{"compound": "Mo3TiAs4", "space_group": "Pm", "system": "(10-1)-oriented surface", "method": "DFT (r2SCAN)", "remark": "on the first side of (10−1), O next to Ti, H to As", "final-state energy for H2O dissociation onto adjacent sites (r2SCAN) [eV]": -1.36}
{"compound": "Zn4Rh3Ni", "space_group": "P4/mmm", "system": "(110)-oriented surface", "method": "DFT (r2SCAN)", "remark": "on (110), O next to Ni and Zn, H to Ni and Rh", "final-state energy for H2O dissociation onto adjacent sites (r2SCAN) [eV]": -0.75}
{"compound": "NbTiC2", "space_group": "R-3m", "system": "(10-14)-oriented surface", "method": "DFT (r2SCAN)", "remark": "on (10−14), O next to Nb, H to C", "final-state energy for H2O dissociation onto adjacent sites (r2SCAN) [eV]": -0.50}
{"compound": "GaPtZr4", "space_group": "P4/mcc", "system": "(211)-oriented surface", "method": "DFT (r2SCAN)", "remark": "on (211), O next to Zr, H to Pt and Zr", "final-state energy for H2O dissociation onto adjacent sites (r2SCAN) [eV]": -3.29}